According to r2SCAN, CeHPo (P-6m2) (remark: Four compounds that might be among its lowest competing phases went uncalculated, so the energy above the hull may be too low) has an energy above hull of 0.0 meV/atom.